First-principles data

tetragonal ZrO2(101) grown on fcc Al(111) | r2SCAN+rVV10 (remark: an idealized interface; this method failed its lab check) | clamped-ion inverse interface capacitance: -1.2 m²/F | EOT adder in the frozen-ion approximation: -0.4 angstrom
cubic GaAs(100)/tetragonal Ga2AsP(001) [zincblende (100)] heterojunction, fit 4 | r2SCAN+rVV10 with HSE06 band edges (remark: not checked against measurements) | hole barrier from GaAs into Ga2AsP: 0.19 eV | electron barrier from Ga2AsP into GaAs: -0.26 eV
P63/mmc Zn(0001) on F-43m ScNiBi(110) | r2SCAN+rVV10 (remark: this method failed a lab check: work of separation) | interfacial work of separation: 1.41 J/m^2
R-3m PtCoO2(01-12) on P-4m2 InGaP2(100) [zincblende (110)] | r2SCAN+rVV10 | minimum atom–atom distance between film and substrate: 1.72 angstrom | interface dipole: 0.34 eV